Computed values

1. Ta₂VO₆ (P4₂/mnm), biaxial ε∥ = +1%, (001) plane: DFT-PBEsol (remark: not the ground state) max. atomic spin moment ms 2.162 μ_B, E_strained − E_unstrained 2.343 meV per atom, avg. in-plane stress (+ = tension) 3.594 GPa
2. Au₂Co₂TeO₆ (C2/m), +4.5% (010) biaxial strain, out-of-plane dimension fixed: DFT-HSE06 max. atomic spin moment ms 2.728 μ_B